{"formula": "non-crystalline Ga2O3", "case": "Ga atom (neighbours O at 1.81, 1.86, 1.89 and 1.90 Å; nearest metal Ga at 2.74 Å; 3.11 Å from the defect) at an O vacancy (charge +1; the missing O was bonded to 3 Ga; nearest metals Ga at 1.7 Å, Ga at 1.8 Å, Ga at 2.1 Å, Ga at 3.1 Å and Ga at 3.1 Å)", "xc": "LAK on r2SCAN geometries", "remark": "a learned potential made the glass; this form is never the stable one in HSE06", "spin-up minus spin-down s-electron count in the atomic PAW sphere [electrons]": 0.006, "p component of the local spin magnetization in the PAW sphere [electrons]": 0.005, "on-site d spin population (PAW sphere) [electrons]": 0.001}
{"formula": "amorphous In-Ga-Zn-O (In:Ga:Zn = 2:1:1)", "case": "In atom (neighbours O at 2.10, 2.14, 2.17, 2.25, 2.25 and 2.33 Å; nearest metal Ga at 3.07 Å; 4.38 Å from the defect) at an O vacancy (charge +1; the missing O was bonded to 3 In and 1 Zn; nearest metals In at 1.4 Å, In at 2.5 Å, In at 2.6 Å, Zn at 2.6 Å and Zn at 3.6 Å)", "xc": "r2SCAN meta-GGA", "remark": "a learned potential made the glass; it may ionize in a larger cell; this form is never the stable one in HSE06", "spin-up minus spin-down s-electron count in the atomic PAW sphere [electrons]": 0.006, "p component of the local spin magnetization in the PAW sphere [electrons]": 0.002, "on-site d spin population (PAW sphere) [electrons]": 0.000}
{"formula": "amorphous In-Ga-Zn oxide (In:Ga:Zn = 1:2:1)", "case": "H atom (neighbours In at 1.86 Å (which has 4 O), Zn at 1.87 Å (3 O), Ga at 2.19 Å (3 O); nearest O at 2.68 and 2.73 Å) at an O vacancy holding one H (charge 0; as H on metal; the missing O was bonded to 2 In and 1 Ga; nearest metals Zn at 1.7 Å, Ga at 1.9 Å, In at 2.4 Å, In at 2.5 Å and In at 3.8 Å)", "xc": "r2SCAN meta-GGA", "remark": "a learned potential made the glass; it may ionize in a larger cell; this form is never the stable one in HSE06", "spin-up minus spin-down s-electron count in the atomic PAW sphere [electrons]": 0.013}
{"formula": "amorphous In-Ga-Zn-O (In:Ga:Zn = 2:1:2)", "case": "In atom (neighbours O at 2.07, 2.12, 2.13, 2.15 and 2.21 Å; nearest metal Ga at 3.16 Å; 6.45 Å from the defect) at an O vacancy holding one H (charge 0; as H on metal; the missing O was bonded to 1 In, 1 Ga and 1 Zn; nearest metals Ga at 1.8 Å, Zn at 1.9 Å, In at 2.7 Å, Zn at 3.0 Å and Zn at 3.3 Å)", "xc": "LAK on r2SCAN geometries", "remark": "a learned potential made the glass; it may ionize in a larger cell; this form is never the stable one in HSE06", "spin-up minus spin-down s-electron count in the atomic PAW sphere [electrons]": 0.004, "p component of the local spin magnetization in the PAW sphere [electrons]": 0.004, "on-site d spin population (PAW sphere) [electrons]": 0.001}
{"formula": "amorphous Ga-Zn oxide (Ga:Zn = 5:1)", "case": "Ga atom (neighbours O at 1.82, 1.86, 1.89 and 1.89 Å; nearest metal Ga at 3.08 Å; 3.97 Å from the defect) at an O vacancy (charge +1; the missing O was bonded to 3 Ga and 1 Zn; nearest metals Ga at 1.6 Å, Ga at 1.9 Å, Zn at 2.6 Å, Ga at 2.8 Å and Ga at 3.6 Å)", "xc": "HSE06 on r2SCAN geometries", "remark": "a learned potential made the glass; this form is never the stable one in HSE06", "spin-up minus spin-down s-electron count in the atomic PAW sphere [electrons]": 0.004, "p component of the local spin magnetization in the PAW sphere [electrons]": 0.004, "on-site d spin population (PAW sphere) [electrons]": 0.001}
{"formula": "a-GaZnO (Ga:Zn = 1:5)", "case": "Zn atom (neighbours O at 1.93, 1.94 and 2.00 Å; nearest metal Zn at 2.88 Å; 1.99 Å from the defect) at an O vacancy holding one H (charge 0; as H on metal; the missing O was bonded to 1 Ga and 3 Zn; nearest metals Ga at 1.7 Å, Zn at 2.0 Å, Zn at 2.0 Å, Zn at 2.2 Å and Zn at 3.1 Å)", "xc": "LAK on r2SCAN geometries", "remark": "a learned potential made the glass; this form is never the stable one in HSE06", "spin-up minus spin-down s-electron count in the atomic PAW sphere [electrons]": 0.021, "p component of the local spin magnetization in the PAW sphere [electrons]": 0.038, "on-site d spin population (PAW sphere) [electrons]": 0.016}
{"formula": "a-InGaO (In:Ga = 1:5)", "case": "Ga atom (neighbours O at 1.83, 1.91 and 1.91 Å; nearest metal Ga at 3.04 Å; 1.8 Å from the defect) with the most spin in its sphere at an O vacancy (charge +1; the missing O was bonded to 3 Ga; nearest metals Ga at 1.8 Å, Ga at 1.8 Å, Ga at 2.1 Å, Ga at 3.6 Å and Ga at 3.7 Å)", "xc": "r2SCAN meta-GGA", "remark": "a learned potential made the glass; this form is never the stable one in HSE06", "spin-up minus spin-down s-electron count in the atomic PAW sphere [electrons]": 0.125, "p component of the local spin magnetization in the PAW sphere [electrons]": 0.101, "on-site d spin population (PAW sphere) [electrons]": 0.009}
{"formula": "amorphous InGaZnO4 (cooled at 3 K/ps)", "case": "O atom (neighbours Zn at 1.93 Å (which has 4 O), Zn at 1.95 Å (4 O), In at 2.09 Å (4 O); 2.31 Å from the defect) at an O vacancy (charge +1; the missing O was bonded to 1 In, 1 Ga and 2 Zn; nearest metals Zn at 1.9 Å, Ga at 2.0 Å, In at 2.5 Å, Zn at 2.9 Å and Ga at 3.7 Å)", "xc": "HSE06 on r2SCAN geometries", "remark": "a learned potential made the glass; this form is never the stable one in HSE06", "spin-up minus spin-down s-electron count in the atomic PAW sphere [electrons]": 0.004, "p component of the local spin magnetization in the PAW sphere [electrons]": 0.052}
{"formula": "amorphous In-Ga-Zn-O (In:Ga:Zn = 1:3:2)", "case": "O atom (neighbours Ga at 1.82 Å (which has 3 O), Zn at 2.01 Å (5 O), In at 2.18 Å (6 O), Zn at 2.47 Å (5 O); 2.62 Å from the defect) at an O vacancy holding two H (charge +1; as one H on metal and a hydroxyl; the missing O was bonded to 2 Ga and 2 Zn; nearest metals Zn at 1.7 Å, Ga at 1.9 Å, Ga at 2.3 Å, Zn at 2.5 Å and Ga at 3.4 Å)", "xc": "LAK on r2SCAN geometries", "remark": "a learned potential made the glass; it may ionize in a larger cell; this form is never the stable one in HSE06", "spin-up minus spin-down s-electron count in the atomic PAW sphere [electrons]": 0.006, "p component of the local spin magnetization in the PAW sphere [electrons]": 0.047}
{"formula": "a-GaZnO (Ga:Zn = 1:2)", "case": "O atom (neighbours Ga at 1.83 Å (which has 4 O), Zn at 1.93 Å (4 O), Zn at 2.00 Å (4 O); 2.56 Å from the defect) at interstitial H (charge 0; as H on metal; nearest metals Zn at 1.9 Å, Zn at 1.9 Å, Zn at 2.8 Å, Ga at 2.9 Å and Ga at 3.4 Å)", "xc": "LAK on r2SCAN geometries", "remark": "a learned potential made the glass; the structure isn't a minimum in HSE06; this form is never the stable one in HSE06", "spin-up minus spin-down s-electron count in the atomic PAW sphere [electrons]": 0.001, "p component of the local spin magnetization in the PAW sphere [electrons]": 0.044}
{"formula": "amorphous In-Ga-Zn-O (In:Ga:Zn = 1:3:6)", "case": "Zn atom (neighbours O at 1.88, 1.96, 2.03 and 2.06 Å; nearest metal Zn at 2.80 Å; 2.29 Å from the defect) at an O vacancy (charge +1; the missing O was bonded to 1 Ga and 3 Zn; nearest metals Zn at 1.8 Å, Zn at 2.1 Å, Zn at 2.3 Å, Ga at 2.7 Å and Zn at 2.9 Å)", "xc": "r2SCAN meta-GGA", "remark": "a learned potential made the glass; this form is never the stable one in HSE06", "spin-up minus spin-down s-electron count in the atomic PAW sphere [electrons]": -0.001, "p component of the local spin magnetization in the PAW sphere [electrons]": -0.001, "on-site d spin population (PAW sphere) [electrons]": 0.004}
{"formula": "amorphous In-Ga-Zn-O (In:Ga:Zn = 5:1:6)", "case": "O atom (neighbours Zn at 1.96 Å (which has 4 O), In at 2.10 Å (4 O), In at 2.16 Å (6 O), Ga at 2.19 Å (5 O); 3.34 Å from the defect) at an O vacancy (charge +1; the missing O was bonded to 1 In and 3 Zn; nearest metals Zn at 1.8 Å, In at 2.0 Å, Zn at 2.5 Å, Zn at 2.8 Å and Zn at 3.7 Å)", "xc": "HSE06 on r2SCAN geometries", "remark": "a learned potential made the glass; it may ionize in a larger cell; this form is never the stable one in HSE06", "spin-up minus spin-down s-electron count in the atomic PAW sphere [electrons]": 0.008, "p component of the local spin magnetization in the PAW sphere [electrons]": 0.103}
{"formula": "a-InGaO (In:Ga = 1:2)", "case": "O atom (neighbours Ga at 1.81 Å (which has 3 O), Ga at 1.98 Å (6 O), In at 2.02 Å (6 O); 3.26 Å from the defect) at an O vacancy (charge +1; the missing O was bonded to 2 In and 1 Ga; nearest metals Ga at 1.9 Å, In at 2.1 Å, In at 2.7 Å, Ga at 3.5 Å and Ga at 3.5 Å)", "xc": "LAK on r2SCAN geometries", "remark": "a learned potential made the glass; this form is never the stable one in HSE06", "spin-up minus spin-down s-electron count in the atomic PAW sphere [electrons]": 0.003, "p component of the local spin magnetization in the PAW sphere [electrons]": 0.060}
{"formula": "amorphous In-Ga-Zn-O (In:Ga:Zn = 3:2:1)", "case": "Ga atom (neighbours O at 1.84, 1.85, 1.89 and 1.97 Å; nearest metal In at 3.15 Å; 7.52 Å from the defect) at an O vacancy (charge +1; the missing O was bonded to 1 In, 1 Ga and 1 Zn; nearest metals Zn at 2.1 Å, In at 2.4 Å, Ga at 2.4 Å, Ga at 2.6 Å and Zn at 3.2 Å)", "xc": "HSE06 on r2SCAN geometries", "remark": "a learned potential made the glass; this form is never the stable one in HSE06", "spin-up minus spin-down s-electron count in the atomic PAW sphere [electrons]": 0.003, "p component of the local spin magnetization in the PAW sphere [electrons]": 0.005, "on-site d spin population (PAW sphere) [electrons]": 0.001}
{"formula": "amorphous In-Ga-Zn-O (In:Ga:Zn = 4:1:1)", "case": "H atom (neighbours Zn at 1.74 Å (which has 4 O), In at 2.08 Å (5 O), In at 2.09 Å (5 O); nearest O at 2.58 and 2.72 Å) at an O vacancy holding one H (charge 0; as H on metal; the missing O was bonded to 3 In and 1 Zn; nearest metals Zn at 1.6 Å, In at 2.1 Å, In at 2.2 Å, In at 3.6 Å and In at 3.6 Å)", "xc": "HSE06 on r2SCAN geometries", "remark": "a learned potential made the glass; this form is never the stable one in HSE06", "spin-up minus spin-down s-electron count in the atomic PAW sphere [electrons]": 0.002}
{"formula": "amorphous In-Ga-Zn-O (In:Ga:Zn = 3:1:2)", "case": "O atom (neighbours Ga at 1.86 Å (which has 4 O), Zn at 1.87 Å (4 O), In at 2.16 Å (5 O); 3.18 Å from the defect) at an O vacancy (charge +1; the missing O was bonded to 1 In and 2 Zn; nearest metals In at 2.0 Å, Zn at 2.1 Å, Zn at 2.2 Å, In at 3.3 Å and Ga at 3.5 Å)", "xc": "r2SCAN meta-GGA", "remark": "a learned potential made the glass; this form is never the stable one in HSE06", "spin-up minus spin-down s-electron count in the atomic PAW sphere [electrons]": 0.005, "p component of the local spin magnetization in the PAW sphere [electrons]": 0.075}
{"formula": "amorphous In-Ga-Zn-O (In:Ga:Zn = 1:1:2)", "case": "In atom (neighbours O at 2.08, 2.09, 2.11, 2.24 and 2.28 Å; nearest metal Zn at 3.07 Å; 4.08 Å from the defect) at interstitial H (charge 0; as H on metal; nearest metals Zn at 1.6 Å, Zn at 2.1 Å, Zn at 2.8 Å, Zn at 3.2 Å and In at 3.3 Å)", "xc": "r2SCAN meta-GGA", "remark": "a learned potential made the glass; the structure isn't a minimum in HSE06; this form is never the stable one in HSE06", "spin-up minus spin-down s-electron count in the atomic PAW sphere [electrons]": -0.001, "p component of the local spin magnetization in the PAW sphere [electrons]": 0.000, "on-site d spin population (PAW sphere) [electrons]": 0.001}
{"formula": "amorphous In-Zn oxide (In:Zn = 1:2)", "case": "In atom (neighbours O at 2.05, 2.12, 2.14, 2.27 and 2.49 Å; nearest metal In at 3.16 Å; 4.11 Å from the defect) at interstitial H (charge 0; as H on metal; nearest metals Zn at 1.7 Å, Zn at 1.8 Å, In at 2.3 Å, In at 2.7 Å and Zn at 3.5 Å)", "xc": "r2SCAN meta-GGA", "remark": "a learned potential made the glass; this form is never the stable one in HSE06", "spin-up minus spin-down s-electron count in the atomic PAW sphere [electrons]": 0.002, "p component of the local spin magnetization in the PAW sphere [electrons]": 0.002, "on-site d spin population (PAW sphere) [electrons]": 0.001}
{"formula": "a-InZnO (In:Zn = 1:3)", "case": "O atom (neighbours Zn at 2.02 Å (which has 4 O), Zn at 2.03 Å (4 O), Zn at 2.10 Å (4 O), Zn at 2.14 Å (4 O), Zn at 2.29 Å (5 O); H at 2.13 Å; 2.13 Å from the defect) at interstitial H (charge 0; as H on metal; nearest metals Zn at 1.7 Å, Zn at 2.0 Å, Zn at 2.0 Å, Zn at 2.7 Å and Zn at 3.1 Å)", "xc": "LAK on r2SCAN geometries", "remark": "a learned potential made the glass; the structure isn't a minimum in HSE06; this form is never the stable one in HSE06", "spin-up minus spin-down s-electron count in the atomic PAW sphere [electrons]": 0.006, "p component of the local spin magnetization in the PAW sphere [electrons]": 0.161}
{"formula": "a-GaZnO (Ga:Zn = 1:1)", "case": "Zn atom (neighbours O at 1.92, 1.98, 2.05 and 2.17 Å; nearest metal Ga at 2.82 Å; 2.34 Å from the defect) at an O vacancy holding one H (charge 0; as H on metal; the missing O was bonded to 1 Ga and 2 Zn; nearest metals Ga at 1.6 Å, Zn at 1.7 Å, Zn at 2.3 Å, Ga at 3.2 Å and Ga at 3.4 Å)", "xc": "HSE06 on r2SCAN geometries", "remark": "a learned potential made the glass; this form is never the stable one in HSE06", "spin-up minus spin-down s-electron count in the atomic PAW sphere [electrons]": -0.001, "p component of the local spin magnetization in the PAW sphere [electrons]": 0.001, "on-site d spin population (PAW sphere) [electrons]": 0.003}
{"formula": "non-crystalline In2O3", "case": "O atom (neighbours In at 2.05 Å (which has 4 O), In at 2.16 Å (6 O), In at 2.16 Å (5 O); 3.52 Å from the defect) at an O vacancy (charge +1; the missing O was bonded to 4 In; nearest metals In at 1.9 Å, In at 2.2 Å, In at 2.3 Å, In at 2.6 Å and In at 3.6 Å)", "xc": "r2SCAN meta-GGA", "remark": "a learned potential made the glass; it may ionize in a larger cell; this form is never the stable one in HSE06", "spin-up minus spin-down s-electron count in the atomic PAW sphere [electrons]": 0.002, "p component of the local spin magnetization in the PAW sphere [electrons]": 0.042}
{"formula": "amorphous In-Ga-Zn oxide (In:Ga:Zn = 2:2:1)", "case": "O atom (neighbours Zn at 2.01 Å (which has 4 O), Ga at 2.09 Å (5 O), In at 2.16 Å (6 O), In at 2.31 Å (6 O); 2.51 Å from the defect) at interstitial H (charge 0; as H on metal; nearest metals Zn at 1.7 Å, Ga at 1.9 Å, In at 2.9 Å, Ga at 3.1 Å and In at 3.1 Å)", "xc": "HSE06 on r2SCAN geometries", "remark": "a learned potential made the glass; the structure isn't a minimum in HSE06; this form is never the stable one in HSE06", "spin-up minus spin-down s-electron count in the atomic PAW sphere [electrons]": 0.003, "p component of the local spin magnetization in the PAW sphere [electrons]": 0.118}